{"formula": "W2C", "sg": "P-31m", "case": "S substituting for C (site 1 of 2), 1 in 9", "xc": "r2SCAN", "density of states within about 0.4 eV of the Fermi level [states/eV per atom]": 0.437}
{"formula": "Ag2InSn", "sg": "P4/mmm", "case": "Al substituting for Sn, 25% Al", "xc": "WC", "density of states within about 0.4 eV of the Fermi level [states/eV per atom]": 0.349}
{"formula": "YAl2Ge2", "sg": "P-3m1, no. 164", "case": "Sb_{Ge} center, 1 in 12", "xc": "PBE", "density of states within about 0.4 eV of the Fermi level [states/eV per atom]": 0.321}
{"formula": "WMoGeSi3", "sg": "Cm, no. 8", "case": "Ga_{Ge} center, 25% Ga", "xc": "LDA", "density of states within about 0.4 eV of the Fermi level [states/eV per atom]": 0.222}
{"formula": "Ca4In2N", "sg": "I41/amd", "case": "neutral In vacancy, 28-atom cell", "xc": "LDA", "density of states within about 0.4 eV of the Fermi level [states/eV per atom]": 0.388}
{"formula": "Ta2WTiSi4", "sg": "Pmm2, no. 25", "xc": "r2SCAN", "density of states within about 0.4 eV of the Fermi level [states/eV per atom]": 0.444}
{"formula": "MAX-phase Ti2AlN", "case": "B_{N} center, 1 in 8", "xc": "LDA", "density of states within about 0.4 eV of the Fermi level [states/eV per atom]": 0.436}
{"formula": "TiMoS2Te2", "sg": "P3m1, no. 156", "xc": "r2SCAN", "density of states within about 0.4 eV of the Fermi level [states/eV per atom]": 0.356}
{"formula": "TaZnB4", "sg": "Pmmm, no. 47", "case": "Cd_{Zn} center, 1 in 4", "xc": "r2SCAN", "density of states within about 0.4 eV of the Fermi level [states/eV per atom]": 0.171}
{"formula": "AuMgPt4", "sg": "Pm, no. 6", "xc": "PBEsol", "remark": "doubtful", "density of states within about 0.4 eV of the Fermi level [states/eV per atom]": 0.711}
{"formula": "Co3Ni2Si10", "sg": "C2/m, no. 12", "xc": "r2SCAN", "density of states within about 0.4 eV of the Fermi level [states/eV per atom]": 0.205}
{"formula": "Ta5NbN6", "sg": "P-62m", "xc": "PBEsol", "density of states within about 0.4 eV of the Fermi level [states/eV per atom]": 0.110, "shear modulus (Hill average) [GPa]": 194.9, "Young's modulus (Hill average) [GPa]": 489.0, "elastic constant C11 [GPa]": 558.7, "elastic constant C12 [GPa]": 229.1, "elastic constant C13 [GPa]": 176.5}
{"formula": "ZrNbC2", "sg": "R-3m, no. 166", "case": "W_{Nb} center, 1 in 7", "xc": "PBEsol", "density of states within about 0.4 eV of the Fermi level [states/eV per atom]": 0.302}
{"formula": "Ta4NbC5", "sg": "C2/m, no. 12", "xc": "PBEsol", "density of states within about 0.4 eV of the Fermi level [states/eV per atom]": 0.321}
{"formula": "titanium disulfide", "sg": "P-3m1, no. 164", "case": "Ti_{i}^0 center, 27-atom cell", "xc": "PBE+D3(BJ)", "density of states within about 0.4 eV of the Fermi level [states/eV per atom]": 0.398}
{"formula": "Ge2SiC", "sg": "P-4m2, no. 115", "case": "Si_{C}^0 center, 32-atom cell", "xc": "r²SCAN+D3(BJ)", "density of states within about 0.4 eV of the Fermi level [states/eV per atom]": 0.045}
{"formula": "beta-molybdenum diboride", "case": "N_{i}^0 center, 24-atom cell", "xc": "r2SCAN", "density of states within about 0.4 eV of the Fermi level [states/eV per atom]": 0.208}
{"formula": "strontium", "sg": "Im-3m, no. 229", "xc": "PBE+D3", "density of states within about 0.4 eV of the Fermi level [states/eV per atom]": 1.334, "resistivity times mean free path, ρλ (mean over directions) [10⁻¹⁶ Ω m²]": 31.04}
{"formula": "L12 Cu3Au", "case": "V_{Au}^0 center, 32-atom cell", "xc": "PBE+D3", "density of states within about 0.4 eV of the Fermi level [states/eV per atom]": 0.269}
{"formula": "fcc copper", "case": "N_{i}^0 center, 27-atom cell", "xc": "PBE", "density of states within about 0.4 eV of the Fermi level [states/eV per atom]": 0.300}
{"formula": "HfTaC2", "sg": "Cm, no. 8", "case": "N_{C} center (site 1 of 6), 16.7% N", "xc": "r²SCAN+rVV10", "density of states within about 0.4 eV of the Fermi level [states/eV per atom]": 0.263}
{"formula": "InAlAsSb", "sg": "R3m, no. 160", "case": "V_{Al}^0 center, 28-atom cell", "xc": "r2SCAN", "density of states within about 0.4 eV of the Fermi level [states/eV per atom]": 0.352}
{"formula": "Ti2CSn MAX phase", "case": "Ta_{Ti} center, 25% Ta", "xc": "r2SCAN", "density of states within about 0.4 eV of the Fermi level [states/eV per atom]": 0.462}
{"formula": "PtSn4", "sg": "Ccce, no. 68", "xc": "PBE", "remark": "doubtful", "density of states within about 0.4 eV of the Fermi level [states/eV per atom]": 0.401}
{"formula": "SnGe5Si2", "sg": "P3m1, no. 156", "case": "V_{Sn}^0 center, 32-atom cell", "xc": "PBE+D3(BJ)", "density of states within about 0.4 eV of the Fermi level [states/eV per atom]": 0.236}
{"formula": "niobium disilicide", "sg": "P3212, no. 153", "case": "N_{i}^0 center, 27-atom cell", "xc": "r2SCAN", "density of states within about 0.4 eV of the Fermi level [states/eV per atom]": 0.280}
{"formula": "Bi4TeSe", "sg": "P-3m1", "case": "Br substituting for Te, 25% Br", "xc": "optB88-vdW", "remark": "doubtful", "density of states within about 0.4 eV of the Fermi level [states/eV per atom]": 0.408}
{"formula": "Ti2CN", "sg": "R-3m, no. 166", "case": "C_{N}^0 center, under +1.5% of biaxial strain in the (0001) plane ({111} on the underlying cubic axes), 28-atom cell", "xc": "LDA", "density of states within about 0.4 eV of the Fermi level [states/eV per atom]": 0.297}
{"formula": "VTa2NbC4", "sg": "Pmm2, no. 25", "xc": "r2SCAN", "density of states within about 0.4 eV of the Fermi level [states/eV per atom]": 0.411}
{"formula": "BaSrPb6", "sg": "Fm-3m, no. 225", "xc": "PBE+D3(BJ)", "density of states within about 0.4 eV of the Fermi level [states/eV per atom]": 0.423, "shear modulus (Hill average) [GPa]": 22.63, "Young's modulus (Hill average) [GPa]": 56.49, "highest zone-centre vibration of the computed cell [cm⁻¹]": 125.0, "Poisson's ratio (Hill average)": 0.248, "longitudinal speed of sound in a polycrystal [km/s]": 2.684}
{"formula": "vanadium aluminum carbide MAX phase", "case": "v_{Al}^0 center, 32-atom cell", "xc": "r2SCAN", "density of states within about 0.4 eV of the Fermi level [states/eV per atom]": 0.607}
{"formula": "ZrTaSi2", "sg": "R-3m, no. 166", "xc": "PBE", "density of states within about 0.4 eV of the Fermi level [states/eV per atom]": 0.512}